Calculated properties

Li₁₆Ta₂ON₈ (101̄4) in R3̄, #148 (top layer Li₂N, then Li, from the bulk band edges) was studied in r2SCAN, where its electron affinity (EA) equals 0.08 eV.